Calculated properties

InGaAlP3 (No. 8), +1% uniaxial strain along [010], other dimensions held by GGA-PBEsol → average nearest-neighbor distance 2.390 Å, distance from indium to the closest atom in its first coordination shell 2.526 Å, longest In bond length in the first coordination shell 2.550 Å
TaNb3C4 (No. 187), +2.4% biaxial strain in the (0001) plane, other dimensions held by GGA-PBE → average nearest-neighbor distance 2.191 Å, distance from tantalum to the closest atom in its first coordination shell 2.191 Å, longest Ta bond length in the first coordination shell 2.209 Å
MgZn5O6 (No. 156), +1.6% biaxial strain in the (10-10) plane, other dimensions held by GGA-PBE → average nearest-neighbor distance 2.020 Å, distance from magnesium to the closest atom in its first coordination shell 2.004 Å, longest Mg bond length in the first coordination shell 2.024 Å
GeTaVS6, sheet, +6% uniaxial strain in its plane, at right angles to a shortest lattice vector, other dimensions held by LDA → average nearest-neighbor distance 2.365 Å, out-of-plane distance between the outermost atoms 2.754 Å, distance from germanium to the closest atom in its first coordination shell 2.407 Å, longest Ge bond length in the first coordination shell 2.514 Å
ZrCo3B2 (No. 191), +2% uniaxial strain along [11-20], other dimensions held by GGA-PBEsol → average nearest-neighbor distance 2.172 Å, distance from boron to the closest atom in its first coordination shell 2.046 Å, longest B bond length in the first coordination shell 2.058 Å
Hg2SnBr6, sheet by GGA-PBE → average nearest-neighbor distance 2.874 Å, out-of-plane distance between the outermost atoms 3.287 Å, lattice parameter along the a axis 4.220 Å, length of lattice vector b 21.99 Å, mean bond length between the Hg site and its 6 nearest neighbours 2.880 Å
gamma-SnF2 (P41212), +4.5% uniaxial strain along [001], other dimensions held by GGA-PBEsol → average nearest-neighbor distance 2.116 Å, distance from fluorine to the closest atom in its first coordination shell 2.116 Å, longest F bond length in the first coordination shell 2.317 Å
GeSi4C5 (No. 156), on the lattice of SnSi4C5 by GGA-PBE → average nearest-neighbor distance 1.951 Å, mean bond length between the Ge site and its 4 nearest neighbours 2.008 Å
spinel-type Fe2AlO4, +1.2% shear strain between [001] and [110] by GGA-PBEsol → average nearest-neighbor distance 1.875 Å, distance from iron to the closest atom in its first coordination shell 2.067 Å, longest Fe bond length in the first coordination shell 2.073 Å
Ca2TiSiO6 (No. 123), +1% uniaxial strain along [110], other dimensions held by GGA-PBEsol → average nearest-neighbor distance 1.970 Å, distance from oxygen to the closest atom in its first coordination shell 1.717 Å, longest O bond length in the first coordination shell 1.883 Å
Be5Hf (No. 191), +3% shear strain between [1-100] and [0001] by GGA-PBE → average nearest-neighbor distance 2.216 Å, distance from hafnium to the closest atom in its first coordination shell 2.615 Å, longest Hf bond length in the first coordination shell 2.880 Å
OsCu3 (No. 123), on the lattice of FeCu3 by GGA-PBE → average nearest-neighbor distance 2.518 Å, mean bond length between the Os site and its 12 nearest neighbours 2.606 Å